Task: estimate the r2SCAN-D4//ωB97X-D3(BJ) result for the unimolecular gas-phase decomposition of FeI2(CO)2 to FeI2(CO) + CO (remark: not checked against measurements; a ground state's spin is unsure).
Answer: bond strength (BDE, 0 K) 0.90 eV

Task: estimate the PBE0-D3(BJ)//ωB97X-D3(BJ) result for the reaction SOF(g) → SO(g) + F(g) (remark: not checked against measurements).
Answer: bond strength (BDE, 0 K) 3.62 eV